First-principles data

We ran rev-vdW-DF2 on an ordered monolayer of the carboxylic acid C12H22O2 (R-COOH → RCOO* + ½ H2, R = undec-10-enyl) on bare Cu(111) (5.21 molecules per nm², 2 per cell) (remark: this kind of calculation missed its lab check; such changes were mostly too negative) and found that its WF shift vs. uncoated substrate is -0.67 eV.